First-principles data

Al2Ge2O7 (C2/c, no. 15) was studied in strained cells' levels (r²SCAN, without spin-orbit coupling), where its electron deformation potential equals 4.6 eV.

TlInS2-III (P63/mmc) was studied in strained cells' levels (r²SCAN, without spin-orbit coupling), where its electron deformation potential equals 1.5 eV.

Within strained cells' levels (r²SCAN, without spin-orbit coupling), Ag2ZnIn2S5 (Cm, no. 8) is found to have an electron deformation potential of 4.5 eV.

LiCuIn2Se4 (I-4, no. 82) was studied in strained cells' levels (r²SCAN, without spin-orbit coupling), where its electron deformation potential equals 3.5 eV.

Within strained cells' levels (r²SCAN, without spin-orbit coupling), MgCdGe2P4 (I-4, no. 82) is found to have an electron deformation potential of 2.5 eV.

PbBi2S4 (Pnma) was studied in strained cells' levels (r²SCAN, without spin-orbit coupling), where its electron deformation potential equals 1.9 eV.

Ag2CdSnS4 (Pmn2_1, no. 31) was studied in strained cells' levels (r²SCAN, without spin-orbit coupling), where its electron deformation potential equals 4.1 eV.

Cd2SeS (P3m1) was studied in strained cells' levels (r²SCAN, without spin-orbit coupling), where its electron deformation potential equals 4.1 eV.